1. IGZO (space group R3m, no. 160), substitutional Na impurity at the In site (Na(In)), sublattice concentration 1/7: r²SCAN unit-cell parameter a 3.333 Å, c-axis length 25.44 Å, avg. dopant–NN distance (6 neighbors) 2.363 Å, relative change in volume per atom 0.111 %